DFT results

ZrLiCsF₆ [#182] was studied in DFT-r2SCAN, where its average volume per atom equals 19 A^3/atom.
OsTa₂ [#164] was studied in DFT-PBE, where its heat of formation equals -0.3 eV atom⁻¹.
AlMn₂CrB₄ [#47] was studied in DFT-PBEsol, where its density equals 5.78 g/cm^3 and its electronic DOS g(E_F) equals 0.40 per eV per atom.
Within DFT-r2SCAN, CdNaOF [#123] is found to have a magnetic moment of 0.0 μB/atom.
Within PBEsol+DMFT at 600 K with U = 6.8 eV, paramagnetic, TcMnBa₂O₆ [#225] (u: 6.8, double counting: following, kelvin: 600) is found to have a DMFT bandgap E_g in the PM phase of 0.0 eV, a maximum persistent local magnetic moment along one axis in the paramagnetic state (DMFT) of 4.8 Bohr magnetons and a largest instantaneous local magnetic moment along one axis from DMFT of 4.78 Bohr magnetons.
Within DFT-PBE, Hg₂Na₃ [#136] (no spin) is found to have a density of 5.41 g/cm^3, an E_coh of 0.95 eV atom⁻¹ and an electronic DOS g(E_F) of 0.43 per eV per atom. Experimentally, Hg2Na3 (Hg2Na3 type, P42/mnm) has a density of 5.66 g/cm³ (X-ray density from lattice parameters).
Within DFT-r2SCAN, MoHfLi₂O₄ [#119] is found to have a density of 7.59 g/cm^3, a ΔE vs. competing phases of 258 meV atom⁻¹, an E_coh of 5.73 eV atom⁻¹ and an electronic DOS g(E_F) of 0.15 per eV per atom.
Within rev-vdW-DF2, RbC₈I [#6] is found to have a density of 3.11 g/cm^3 and an electronic DOS g(E_F) of 0.00 per eV per atom.
Pb₂In₂LuLi₃ [#47] was studied in DFT-r2SCAN, where its calculated energy gap equals 0.0 eV.
Within r2SCAN+U, Ni₂Cs₇Cl₁₁ [#12] is found to have a max. atomic moment of 1.66 Bohr magnetons, a magnetic polarization J of 0.00 T and a min(E_non-FM) − E_FM of -5.2 meV per magnetic atom.
Within DFT-PBEsol, ZnEu₂BaO₅ [#71] is found to have a PBEsol bandgap without the f bands for the valence state in the Hubbard-I approximation of 2.3 eV.
Within DFT-r2SCAN, TaNiAl [F-43m] is found to have a density of 9.39 g/cm^3, a ΔE vs. competing phases of 109 meV atom⁻¹ and an E_coh of 5.78 eV atom⁻¹.
Within r2SCAN+U, U₂Cs₂O₇ [#12] is found to have a density of 6.48 g/cm^3.
Ga₄Be₅B₆S₂₀ [#82] was studied in HSEsol, where its average volume per atom equals 15 A^3/atom.
Cs2MnPF [P4/nmm] was studied in DFT-r2SCAN, where its density equals 4.46 g/cm^3, its ΔE vs. competing phases equals 10 meV atom⁻¹ and its E_coh equals 3.30 eV atom⁻¹.
Within r2SCAN+rVV10, InAuS₂ [#166] is found to have a magnetic moment of 0.0 μB/atom.